Calculated properties

PBEsol gives an orthorhombic CoFe(1 0 0) slab in Cmmm, no. 65 (8.3-Å-thick slab) a magnetic moment of 2.20 μB per atom. PBEsol predicts that trigonal Ta2HfNbCo6Ga2 in P3m1, no. 156 (remark: doubtful: it includes the strain energy of another functional's geometry) has a formation energy referenced to the P-6m2 phases of TaNbCo3Ga and TaHfCo3Ga of 2.294 meV atom⁻¹. LDA gives S-site P in trigonal In4TeSe2S in P3m1, no. 156 (site fraction 1/4) (remark: doubtful) a cell spin magnetic moment of 0.012 Bohr magnetons and a highest spin moment of any atom of 0.001 Bohr magnetons. PBEsol predicts that a trigonal Ga2AlP3(11-20) slab in P3m1, no. 156 (5.8-Å-thick slab) has a surface formation energy of 0.97 J m-2. Stillinger-Weber (force field) gives the (110) surface of zinc-blende CdTe in F-43m (11.5 Å film) (remark: doubtful: this method may have relaxed the cell to another structure than the given one) a surface formation energy of 0.55 J m-2. PBEsol gives a (110)-cut slab of Zr2PdZn (approx. thickness 10 Å, Pt instead of the outermost Pd) an electronic density of states near the Fermi level (within about 0.2 eV) of 1.200 states/eV per atom. PBEsol predicts that Zn-site Ga (site 3 of 3) in monoclinic CdZn3Se2Te2 in Pm, no. 6 (site fraction 1/12) has a substitutional energy of 1.03 eV. r²SCAN+rVV10 predicts that Hf-site In (site 1 of 2) in monoclinic Hf2TiVO8 in Pm, no. 6 (site fraction 1/4) has a cell spin magnetic moment of 1 Bohr magnetons and a highest spin moment of any atom of 0.838 Bohr magnetons. r2SCAN predicts that triclinic Al5InGa2P6As2 in P1, no. 1 has a mass per unit volume of 3.473 g/cm3, a ⟨dNN⟩ of 2.389 Å, an a-axis lattice constant of 7.568 Å, a b lattice parameter of 7.572 Å, a c-axis length of 7.863 Å and an In–neighbour distance averaged over the 4 closest atoms of 2.530 Å. HSE06@PBE predicts that a 2D slab of ordered W0.5Mo0.5O2 has a valence band maximum below the vacuum level of 6.82 eV. PBEsol predicts that orthorhombic Ti2TaNbB8 in Pmmm, no. 47 has a ΔEf of -0.96 eV per atom. PBEsol gives a L12 Fe3Ga(1 1 1) slab in Pm-3m, no. 221 (4.2-Å-thick slab) a ⟨dNN⟩ of 2.414 Å, a film thickness measured between the outermost atomic centers of 2.650 Å and a minimum interatomic distance of 2.360 Å. r2SCAN predicts that a monoclinic Al3Ga3As4Sb2(0 1 0) slab in Cm, no. 8 (6.3-Å-thick slab) has a valence band maximum below the vacuum level of 4.89 eV. WC gives BeCd2 in C2/c an electronic density of states near the Fermi level (within about 0.4 eV) of 0.268 states/eV per atom. r²SCAN+SOC gives a trigonal MoNbAs2(10-10) slab in P-3m1, no. 164 (11.5-Å-thick slab) an electronic density of states near the Fermi level (within about 0.2 eV) of 0.518 states/eV per atom. r2SCAN predicts that Sb-site As in cubic CsRbAgSbCl6 in F-43m, no. 216 (site fraction 1/4) has an a-axis lattice constant of 10.59 Å and a relative change in volume per atom of -1.794 %.